clean (001) face of TiSi2 in the C54 structure, surface Ti atom (bonded to 7 Si, and to O of the adsorbate; 0.1 Å above the adsorbate-free surface's top heavy atom) beside intact adsorbed SiMe3(OMe), coverage 0.64 per nm² | r2SCAN+rVV10 (remark: the thin slab distorts; the surface is metastable, as it has a lower form; at best metastable, as a reacted form is lower; a bond of the surface opens) | shortest bond length Ti-Si 2.55 Å | longest bond length Ti-Si 2.97 Å | bond length Ti-O (to the adsorbate) 2.16 Å